{"compound": "O vacancy near the interface between amorphous HfO2 and monolayer WSe2, HfO2 on top", "system": "2.0 Å into the amorphous HfO2 from interface 2, at a site bonded to 3 Hf", "method": "HISS", "remark": "one site in one model; shallow levels aren't counted; the defect moves or rebonds away from this site; a lower structure may be missing", "stable charge state with the Fermi level at the VBM of monolayer WSe2 [e]": 2, "stable charge state with the Fermi level at the conduction band minimum of monolayer WSe2 [e]": 0.00}